DFT results

We ran r2SCAN+rVV10 on AlMe2Cl adsorbed on β-Si3N4(0001) with 6.0 NH2 and 6.0 NH per nm² (non-dissociative adsorption, θ = 0.67 nm⁻²) (remark: not checked against measurements; counts from the monomer, though the vapour can be largely dimers) and found that its adsorption energy E_ads (negative = exothermic) is -1.78 eV.

When HCl adsorbed on bare α-quartz SiO2(0001), closed by siloxane bridges (coverage 0.70 per nm², intact) is calculated with RPBE-D3//r2SCAN+rVV10 (remark: not checked against measurements), the adsorption energy E_ads (negative = exothermic) is -0.24 eV.

We ran RPBE-D3//r2SCAN+rVV10 on PH₃ adsorbed on the amorphous Al₂O₃ surface carrying 7.2 OH per square nanometre (non-dissociative adsorption, θ = 0.90 nm⁻²) (remark: not checked against measurements; one small patch, and a learned potential made the glass; the surface is metastable, as it has a lower form) and found that its adsorption energy E_ads (negative = exothermic) is -0.47 eV.

When CH₃NCH₂ on Si-terminated TaSi₂(101̄2) is calculated with RPBE//rev-vdW-DF2 (remark: the same calculation in rev-vdW-DF2 missed its lab check), the E_ads (negative if bound) is -0.95 eV and the ΔE_f (vs. CH₄(g), NH₃(g), H₂(g)) is 2.37 eV.

We ran vdW-DF2 on PMe3 adsorbed on bare Cu(111) (coverage 1.14 per nm², intact) (remark: the same calculation in r2SCAN+rVV10 missed its lab check) and found that its adsorption energy E_ads (negative = exothermic) is -0.99 eV.

We ran rev-vdW-DF2//r2SCAN+rVV10 on SiH₄ on the clean rutile GeO₂(110) surface (non-dissociative adsorption, θ = 0.93 nm⁻²) (remark: not checked against measurements; depends on the slab's thickness; at best metastable, as a reacted form is lower in r2SCAN+rVV10) and found that its adsorption energy E_ads (negative = exothermic) is -0.43 eV.

We ran r2SCAN+rVV10//rev-vdW-DF2 on CH3CH(CH3)NCHCHNC(CH2)CH3 adsorbed on Al/Ni-terminated NiAl(110) (remark: the same calculation in rev-vdW-DF2 missed its lab check) and found that its E_ads (negative if bound) is -3.03 eV and its ΔE_f (vs. CH₄(g), NH₃(g), H₂(g)) is 7.84 eV.

When SiH(NMe2)3 adsorbed on bare Ge(100), with buckled dimers (p(2×2)) (non-dissociative adsorption, θ = 0.78 nm⁻²) is calculated with rev-vdW-DF2//r2SCAN+rVV10 (remark: the same calculation in r2SCAN+rVV10 missed its lab check), the adsorption energy E_ads (negative = exothermic) is -1.24 eV.

When AlMe2(OiPr) adsorbed on Si(100)-(2×1), with one F on each dimer atom (non-dissociative adsorption, θ = 0.85 nm⁻²) is calculated with rev-vdW-DF2//r2SCAN+rVV10 (remark: not checked against measurements; counts from the monomer, though the vapour can be largely dimers; at best metastable, as a reacted form is lower in r2SCAN+rVV10), the adsorption energy E_ads (negative = exothermic) is -1.12 eV.

We ran RPBE//rev-vdW-DF2 on the cyclo-C(CH₂CH₃)CH₂CH₂CH₂CH₂CH adsorption structure on Mo(321) (remark: the same calculation in rev-vdW-DF2 missed its lab check) and found that its E_ads (negative if bound) is -0.35 eV and its E_form using CH₄ gas and H₂ gas as references is 7.15 eV.

We ran HSE06-D3//r2SCAN+rVV10 on GeH₄ on a fluorinated β-Ga₂O₃(010) slab with 2.9 terminal and 8.7 bridging F per square nanometre (non-dissociative adsorption, θ = 0.73 nm⁻²) (remark: not checked against measurements; the surface is metastable, as it has a lower form) and found that its adsorption energy E_ads (negative = exothermic) is -0.65 eV.

When adsorption system of SiBr₄ on hydroxylated TiO₂(001) (anatase), 4.7 terminal OH nm^-2 (non-dissociative adsorption, θ = 0.78 nm⁻²) is calculated with RPBE-D3//r2SCAN+rVV10 (remark: not checked against measurements; the real surface's reconstruction is left out), the adsorption energy E_ads (negative = exothermic) is -0.20 eV.